Ti4V2In3N3 in C2/c | r²SCAN | states at the Fermi level 0.51 per eV per atom
Hg3SnSe2F6 in C2/m, No. 12 | r²SCAN | energy above hull 0.0 meV/atom | cohesive energy 2.98 eV/atom | density 7.18 g/cm³ | formation energy with spin-orbit coupling -1.728 eV/atom
ScHf2Zr8 in P-1 | r²SCAN | quadrupole coupling size (Hf) 684 MHz | highest NQR line (Hf) 143 MHz
Ho2SiO4Se in Pbcm, No. 57 | r²SCAN | shear modulus 70.3 GPa | Young's modulus 177 GPa | Poisson ratio 0.26 | density 7.54 g/cm³ | hydrostatic bulk modulus 123 GPa | universal anisotropy index 0.11 [lab value: Ho2SiO4Se (orthorhombic): density = 7.399 g/cm³ (calculated from lattice parameters, X-ray)]
RbNa2NbO4 in I-42m | r²SCAN | nearest neighbours (Nb–O) 1.86 Å | nearest neighbours (Na–O) 2.33 Å | nearest neighbours (Rb–O) 2.87 Å
Ca6GaAl in I4/mmm, No. 139 | r²SCAN | permittivity at 633 nm (ε1) -8.9 | permittivity at 633 nm (ε2) 5.6
Bi3PSe3 in P21/m, No. 11 | r2SCAN+rVV10 | electron mass (along b) 0.20 m_e | electron mass (at 8° from the normal to the bc plane) 0.34 m_e | electron mass (at 8° from c) 0.69 m_e
RbTlCuCl4 in P21/m, No. 11 | r2SCAN+U+rVV10 | mean Bader basin volume (Rb) 26.7 Å³ | mean Bader basin volume (Tl) 32.1 Å³ | mean Bader basin volume (Cu) 12.6 Å³ | mean Bader basin volume (Cl) 31.8 Å³
CuNiSe2 in P-1 | r²SCAN | interband ε2 (0.5 eV) 57 | interband ε2 (0.75 eV) 43 | interband ε2 (1 eV) 32 | interband ε2 (1.25 eV) 25 | interband ε2 (1.5 eV) 19 | interband ε2 (2 eV) 11
MnPd5Al2 in I4/mmm | r²SCAN | largest spin moment within a sphere 4.31 μB
Rb4Tc6S13 in C2/c | r²SCAN | mean Bader charge (Rb) 0.84 e | mean Bader charge (Tc) 0.92 e | mean Bader charge (S) -0.68 e
Ra2UO3N in Immm, No. 71 | r2SCAN shifted to the HSE06 gap | refractive index at long wavelengths 2.10 | electronic permittivity 4.42 | refractive index at 589 nm 2.15 | birefringence at long wavelengths 0.194 | birefringence at 589 nm 0.220 | Abbe number 29
Y5Ge2B8 in P4/mbm, No. 127 | r²SCAN | resistivity times mean free path along worst axis 31.3 ×10⁻¹⁶ Ω m²
Pb2CoNpO8 in Cmmm, No. 65 | r2SCAN+U | field gradient Vzz (Pb) 19.1 ×10²¹ V/m² | field gradient's asymmetry (Pb) 0.81 | field gradient Vzz (Co) -7.72 ×10²¹ V/m² | field gradient's asymmetry (Co) 0.28 | quadrupole coupling size (Co) 78.4 MHz | highest NQR line (Co) 16.7 MHz
Cs2V5O13 in I4mm | r2SCAN+U shifted to the HSE06 gap | refractive index at long wavelengths 1.95 | electronic permittivity 3.80 | refractive index at 589 nm 2.08 | birefringence at long wavelengths 0.074 | birefringence at 589 nm 0.005 | onset of direct absorption at 1 per μm 2.62 eV
Rb3La3HfS8 in R-3m | r2SCAN+rVV10 | mean Bader basin volume (Rb) 28.3 Å³ | mean Bader basin volume (La) 21.6 Å³ | mean Bader basin volume (Hf) 12.7 Å³ | mean Bader basin volume (S) 34.4 Å³
Sr3NiRh2O9 in P-3m1, No. 164 | r²SCAN | mean spins with what they induce (Ni) 1.84 μB | mean spins with what they induce (Rh) 2.07 μB
Sc2CuGa2 in C2/m | r²SCAN | width of hyperbolic range 0.00 eV | mean interband ε2 from 800 to 2500 nm 39
TaV5W6 in Immm, No. 71 | r²SCAN | computed band gap 0.00 eV
ScTa2Pt9 in P4/mmm, No. 123 | r²SCAN | resistivity times mean free path along worst axis 51.2 ×10⁻¹⁶ Ω m²
CaAgAu4In2 in R-3m, No. 166 | r²SCAN | reflectance (450 nm) 64 % | reflectance (550 nm) 68 % | reflectance (633 nm) 78 % | reflectance (650 nm) 79 %
Ag2GaGeS4 in I-4, No. 82 | HSE06 | computed band gap 0.00 eV
AlGe in Cm | r²SCAN | mean Bader basin volume (Al) 9.5 Å³ | mean Bader basin volume (Ge) 30.8 Å³
Sr4V4O11 in Pm | r2SCAN+U | mean Bader basin volume (Sr) 15.7 Å³ | mean Bader basin volume (V) 8.1 Å³ | mean Bader basin volume (O) 12.8 Å³